{"compound": "Bi2SbTe3", "space_group": "P-3m1", "method": "LDA", "remark": "doubtful", "density of states within about 0.2 eV of the Fermi energy [states/eV per atom]": 0.631}
{"compound": "HfCd2", "space_group": "Fd-3m", "method": "LDA", "density of states within about 0.2 eV of the Fermi energy [states/eV per atom]": 1.252}
{"compound": "La2FeTiO6", "space_group": "P4/mmm", "method": "r2SCAN", "remark": "doubtful", "density of states within about 0.2 eV of the Fermi energy [states/eV per atom]": 0.209, "spin polarization near EF [%]": -99.08, "largest on-site spin moment [μB]": 3.845}
{"compound": "CoNiZnSn", "space_group": "P4mm", "method": "SCAN", "density of states within about 0.2 eV of the Fermi energy [states/eV per atom]": 0.454, "spin polarization near EF [%]": -17.97, "largest on-site spin moment [μB]": 1.309}
{"compound": "HgBiO2", "space_group": "P63/mmc", "method": "PBE+D3", "density of states within about 0.2 eV of the Fermi energy [states/eV per atom]": 0.562}
{"compound": "YNbCoAu", "space_group": "Amm2", "system": "at a pressure of 6 GPa", "method": "LDA (VWN)", "remark": "doubtful: the average over energy may be far from the value at the Fermi level itself, and can even change the other way", "density of states within about 0.2 eV of the Fermi energy [states/eV per atom]": 0.537}
{"compound": "HfTiGe2Si2", "space_group": "F222", "system": "biaxially strained by +1.6% in the (010) plane", "method": "PBEsol", "density of states within about 0.2 eV of the Fermi energy [states/eV per atom]": 0.355, "energy relative to the unstrained structure [meV per atom]": 9.537, "direction-averaged in-plane stress σip (positive for tension) [GPa]": 5.878}
{"compound": "MnSe", "space_group": "Fm-3m", "method": "PBEsol", "density of states within about 0.2 eV of the Fermi energy [states/eV per atom]": 0.654, "mean Fermi speed [10⁵ m/s]": 5.751, "spin polarization near EF [%]": -29.11, "largest on-site spin moment [μB]": 3.851}
{"compound": "CuCo3", "space_group": "Cmmm", "method": "RPBE", "density of states within about 0.2 eV of the Fermi energy [states/eV per atom]": 1.203, "mean Fermi speed [10⁵ m/s]": 2.566, "spin polarization near EF [%]": -73.09, "largest on-site spin moment [μB]": 1.724}
{"compound": "HfSnTe3S", "space_group": "Pm", "system": "under +3% shear between [010] and [100]", "method": "rev-vdW-DF2", "remark": "doubtful", "density of states within about 0.2 eV of the Fermi energy [states/eV per atom]": 0.222}
{"compound": "PdNiS2", "space_group": "Pmm2", "method": "r2SCAN", "remark": "doubtful", "density of states within about 0.2 eV of the Fermi energy [states/eV per atom]": 0.147}
{"compound": "fluorite-type PtAl2", "space_group": "Fm-3m", "system": "+2% biaxial strain in the (001) plane", "method": "PBEsol", "density of states within about 0.2 eV of the Fermi energy [states/eV per atom]": 0.402, "mean Fermi speed [10⁵ m/s]": 9.706, "energy relative to the unstrained structure [meV per atom]": 7.039, "direction-averaged in-plane stress σip (positive for tension) [GPa]": 3.323}
{"compound": "In3GaN3As", "space_group": "Pm", "system": "-3.6% uniaxial strain along [100]", "method": "r2SCAN", "density of states within about 0.2 eV of the Fermi energy [states/eV per atom]": 0.089, "energy relative to the unstrained structure [meV per atom]": 12.71, "tension-positive uniaxial stress [GPa]": -6.372}
{"compound": "TiWO5", "space_group": "Pm", "method": "PBE", "density of states within about 0.2 eV of the Fermi energy [states/eV per atom]": 0.080}
{"compound": "Sc2AlP3", "space_group": "P-6m2", "system": "at a pressure of 2.5 GPa", "method": "r2SCAN", "density of states within about 0.2 eV of the Fermi energy [states/eV per atom]": 0.158}
{"compound": "cubic TaC", "system": "+1.5% uniaxial deformation along [001]", "method": "PBE", "density of states within about 0.2 eV of the Fermi energy [states/eV per atom]": 0.321, "mean Fermi speed [10⁵ m/s]": 9.499, "energy relative to the unstrained structure [meV per atom]": 5.648, "tension-positive uniaxial stress [GPa]": 10.51}
{"compound": "VSiC2", "space_group": "P63mc", "method": "PBEsol", "density of states within about 0.2 eV of the Fermi energy [states/eV per atom]": 0.542}
{"compound": "In2CeAs2", "space_group": "P-3m1", "method": "PBEsol", "remark": "doubtful", "density of states within about 0.2 eV of the Fermi energy [states/eV per atom]": 2.045}
{"compound": "CoPt2Ni", "space_group": "Pmmm", "method": "LDA", "density of states within about 0.2 eV of the Fermi energy [states/eV per atom]": 1.284, "mean Fermi speed [10⁵ m/s]": 2.996, "spin polarization near EF [%]": -33.85, "largest on-site spin moment [μB]": 1.804}
{"compound": "Si4CSn3", "space_group": "Pm", "system": "ε = +3% along [010], all other strain components zero", "method": "LDA", "density of states within about 0.2 eV of the Fermi energy [states/eV per atom]": 0.135, "energy relative to the unstrained structure [meV per atom]": 6.684, "tension-positive uniaxial stress [GPa]": 3.277}
{"compound": "Hf", "space_group": "Fm-3m", "method": "PBE", "density of states within about 0.2 eV of the Fermi energy [states/eV per atom]": 1.486, "mean Fermi speed [10⁵ m/s]": 4.483}
{"compound": "WTi3Si2Ge2", "space_group": "Pm", "method": "LDA", "density of states within about 0.2 eV of the Fermi energy [states/eV per atom]": 0.573}
{"compound": "hcp Ag", "space_group": "P63/mmc", "method": "PBE", "density of states within about 0.2 eV of the Fermi energy [states/eV per atom]": 0.295, "mean Fermi speed [10⁵ m/s]": 12.99}
{"compound": "Re3C", "space_group": "Cmcm", "method": "r2SCAN", "density of states within about 0.2 eV of the Fermi energy [states/eV per atom]": 0.250}